* Ba$_{6}$Te$_{5}$S (C2/m, no. 12): r2SCAN+rVV10 nearest neighbours (Ba–S) 3.31 Å, nearest neighbours (Ba–Te) 3.45 Å
* ThInCsCl$_{6}$ (P-31c, no. 163): r2SCAN+rVV10 quadrupole coupling size (In) 32.9 MHz, highest NQR line (In) 5.48 MHz, field gradient Vzz (Th) 6.93 ×10²¹ V/m², field gradient's asymmetry (Th) 0.00, quadrupole coupling size (Th) 521 MHz, highest NQR line (Th) 156 MHz
* PtMoTa$_{6}$ (I4/mmm, no. 139): r2SCAN mean Bader charge (Ta) 0.37 e, mean Bader charge (Mo) -0.44 e, mean Bader charge (Pt) -1.81 e
* Al$_{2}$K$_{3}$H$_{9}$ (P6$_{3}$/mmc, no. 194): r2SCAN mean Bader basin volume (K) 21.1 Å³, mean Bader basin volume (Al) 4.5 Å³, mean Bader basin volume (H) 13.7 Å³
* Sr3ZnNb2O9 (P-3m1): r2SCAN + spin-orbit coupling r2SCAN gap with the coupling 3.24 eV
* Pt$_{4}$CaSb$_{2}$ (P4$_{2}$/mnm, no. 136): r2SCAN volume 20 Å³ per atom
* Cs2Zn3NpF12 (R-3m): r2SCAN+U computed least direct gap 2.40 eV, computed band gap with spin-orbit coupling 2.36 eV
* Sr2Bi3V3O14 (P-1): r2SCAN r2SCAN gap without the coupling 3.28 eV